Formula	Space group	System	Theory	E_surf [J/m2]
Rh₂HfSn	I4/mmm, tetragonal	(101) surface plane	r2SCAN	1.61
CuHg	P4/nmm, tetragonal	(101) surface plane	r2SCAN	0.53
PbS2	I4/mcm	(114) surface	r2SCAN	0.31
Sc₇AlO₁₂	R3̄, rhombohedral	(213̄4) surface plane	r2SCAN	1.46